First-principles data

| Compound | Symmetry | System | lab value | Method | Result |
|---|---|---|---|---|---|
| rhombohedral AuScTe2 | R-3m | spin polarization neglected | - | r2SCAN+rVV10 | crystal density 6.47 g cm⁻³; E_coh 4.03 eV per atom |
| MoON | Pmmn | - | - | r2SCAN meta-GGA | crystal density 5.75 g cm⁻³; energy above the convex hull of competing phases 362 meV atom⁻¹; E_coh 5.33 eV per atom; DOS(EF) 0.35 per eV per atom |
| tetragonal FeNi6Zn | P4/mmm | - | - | r2SCAN meta-GGA | crystal density 9.02 g cm⁻³; energy above the convex hull of competing phases 5 meV atom⁻¹; E_coh 4.36 eV per atom; DOS(EF) 0.53 per eV per atom |
| triclinic TaNbO5 | P-1 | - | - | r2SCAN meta-GGA | crystal density 6.98 g cm⁻³; energy above the convex hull of competing phases 3 meV atom⁻¹; E_coh 7.07 eV per atom |
| monoclinic Co2TiO6 | P2_1/c | - | - | r2SCAN meta-GGA | crystal density 5.27 g cm⁻³; energy above the convex hull of competing phases 68 meV atom⁻¹; E_coh 5.25 eV per atom; DOS(EF) 0.16 per eV per atom |
| tetragonal CuZn2Au3Si2Te8 | P-4 | - | - | HSE06 hybrid DFT | crystal density 6.74 g cm⁻³; energy above the convex hull of competing phases 24 meV atom⁻¹ |
| rhombohedral CuBe6 | R-3 | - | - | r2SCAN meta-GGA | crystal density 3.30 g cm⁻³; energy above the convex hull of competing phases 67 meV atom⁻¹; E_coh 3.81 eV per atom; DOS(EF) 0.11 per eV per atom |
| hexagonal ErHPo | P-6m2 | - | - | r2SCAN meta-GGA | crystal density 10.38 g cm⁻³; energy above the convex hull of competing phases -8 meV atom⁻¹ |
| orthorhombic Ag2CdBi | Pmm2 | - | - | r2SCAN+rVV10 | crystal density 10.20 g cm⁻³; energy above the convex hull of competing phases 126 meV atom⁻¹; E_coh 2.47 eV per atom; DOS(EF) 0.29 per eV per atom |
| cinnabar-type HgSe | P3221 | - | HgSe (F-43m): cohesive energy 1.82 eV per atom (298 K); HgSe (tiemannite, F-43m): density 8.24 g/cm³ (calculated from X-ray cell) | r2SCAN+rVV10 | crystal density 8.89 g cm⁻³; energy above the convex hull of competing phases -157 meV atom⁻¹; E_coh 1.98 eV per atom |
| monoclinic CuAlGeSiN4 | Pc | - | - | r2SCAN+rVV10 | crystal density 4.96 g cm⁻³; energy above the convex hull of competing phases 56 meV atom⁻¹; E_coh 5.31 eV per atom |
| tetragonal AgHgZn | I4mm | - | - | r2SCAN+rVV10 | crystal density 11.86 g cm⁻³; energy above the convex hull of competing phases 88 meV atom⁻¹; E_coh 1.81 eV per atom; DOS(EF) 0.22 per eV per atom |
| cubic ZrOsTe | F-43m | - | - | r2SCAN meta-GGA | crystal density 10.73 g cm⁻³; energy above the convex hull of competing phases 196 meV atom⁻¹; E_coh 5.91 eV per atom |
| TlCr3V2S8 | Cm | - | - | r2SCAN meta-GGA | crystal density 4.60 g cm⁻³; energy above the convex hull of competing phases -1 meV atom⁻¹; E_coh 4.32 eV per atom |
| orthorhombic niobium dioxide bromide | Pnma | - | - | r2SCAN+rVV10 | crystal density 4.91 g cm⁻³; energy above the convex hull of competing phases -11 meV atom⁻¹; E_coh 5.86 eV per atom |
| trigonal Ga2SnSe3 | P3m1 | - | - | r2SCAN+rVV10 | crystal density 5.07 g cm⁻³; energy above the convex hull of competing phases 45 meV atom⁻¹; E_coh 3.50 eV per atom |
| Sn2SeS | Pmn21 | - | - | r2SCAN meta-GGA | crystal density 5.37 g cm⁻³; energy above the convex hull of competing phases 4 meV atom⁻¹; E_coh 3.47 eV per atom |
| rhombohedral Be4Al3Si5C7N3 | R3m | - | - | r2SCAN+rVV10 | crystal density 3.09 g cm⁻³; energy above the convex hull of competing phases 47 meV atom⁻¹; E_coh 6.06 eV per atom |
| PbRe4O12 | Im-3m | - | - | r2SCAN meta-GGA | crystal density 8.60 g cm⁻³; energy above the convex hull of competing phases 45 meV atom⁻¹; E_coh 5.61 eV per atom; DOS(EF) 0.23 per eV per atom |
| rhombohedral Tl3SbS3 | R3m | - | - | r2SCAN+rVV10 | crystal density 7.13 g cm⁻³; energy above the convex hull of competing phases -8 meV atom⁻¹; E_coh 3.15 eV per atom |
| KBC5 | Amm2 | - | - | HSE06 hybrid DFT | crystal density 2.05 g cm⁻³ |
| double perovskite strontium copper tellurate | - | - | - | r2SCAN+U | crystal density 6.11 g cm⁻³; energy above the convex hull of competing phases -12 meV atom⁻¹ |
| orthorhombic Rb3Cu2ZnF9 | Cmcm | - | - | r2SCAN meta-GGA | crystal density 4.93 g cm⁻³; energy above the convex hull of competing phases 19 meV atom⁻¹; E_coh 3.80 eV per atom |
| Hg2Ni3O8 | C2/m | - | - | r2SCAN+U+rVV10 | crystal density 8.19 g cm⁻³; energy above the convex hull of competing phases 92 meV atom⁻¹ |
| Dy2PCl2 | P-3m1 | - | - | r2SCAN meta-GGA | crystal density 5.56 g cm⁻³; energy above the convex hull of competing phases -49 meV atom⁻¹; DOS(EF) 0.23 per eV per atom |
| Cs5NiO2(O2)2 | P-1 | - | - | r2SCAN+U | crystal density 4.64 g cm⁻³; DOS(EF) 0.401 per eV per atom |
| BaSb2B2O7 | R32 | - | - | r2SCAN+rVV10 | crystal density 5.25 g cm⁻³; energy above the convex hull of competing phases 12 meV atom⁻¹; E_coh 5.68 eV per atom |
| monoclinic SbS2 | P2_1/c | - | - | r2SCAN+rVV10 | crystal density 4.35 g cm⁻³; energy above the convex hull of competing phases 70 meV atom⁻¹; E_coh 3.18 eV per atom |
| TiNF | Pmn21 | no spin | - | r2SCAN meta-GGA | crystal density 3.93 g cm⁻³; E_coh 5.87 eV per atom |
| tetragonal Bi2O2ICl | P4mm | - | - | r2SCAN+rVV10 | crystal density 7.86 g cm⁻³; energy above the convex hull of competing phases 12 meV atom⁻¹; E_coh 3.55 eV per atom |
| monoclinic Fe2AlSi3 | P2_1/c | - | - | r2SCAN meta-GGA | crystal density 4.77 g cm⁻³; energy above the convex hull of competing phases 87 meV atom⁻¹; E_coh 4.68 eV per atom |
| hexagonal Ba3ZnAl2Si3 | P-62m | - | - | r2SCAN+rVV10 | crystal density 4.17 g cm⁻³; energy above the convex hull of competing phases -4 meV atom⁻¹; E_coh 3.85 eV per atom; DOS(EF) 0.42 per eV per atom |